First-principles data

## half-Heusler RhSbTh
r2SCAN+rVV10, harmonic results
highest phonon frequency calculated with r2SCAN: 168 1/cm
r2SCAN most negative phonon frequency (0 if no imaginary modes): 0 1/cm
r2SCAN frequency of the lowest optical mode at Γ (negative values denote imaginary frequencies): 121 1/cm
Sb phonon band center from r2SCAN: 129 1/cm
one-dimensional root-mean-square displacement of antimony at 0 K from r2SCAN: 0.0345 Å
average force constant of the Sb atoms from the r2SCAN meta-GGA: 127 N/m